Computed values

With transition-state theory on optB88-vdW//r2SCAN+rVV10 (no better than guessing on published processes), we obtain for the initial uptake of bis(ethylcyclopentadienyl)ruthenium after the inhibitor benzaldehyde (100 Pa; a full layer wherever it stays) on uncovered Ru(0001) compared with a SiOCH surrogate, methylated amorphous SiO2 carrying 2.8 Si-bound CH3 and 1.4 OH per nm² (under 10 Pa of precursor) (remark: r2SCAN+rVV10 missed its lab check on sticking probabilities; first steps on ideal surfaces, not a film's selectivity; one patch of a glass that a learned potential made; the slab may have a lower form; this approach missed its lab check on selectivity; uptake on Ru(0001) is rough; uptake on SiOCH is rough) a log10 of the uptake rate on Ru(0001) over that on SiOCH (250 °C) of 1.5 and a log10 of the uptake rate on Ru(0001) over that on SiOCH (350 °C) of 0.4.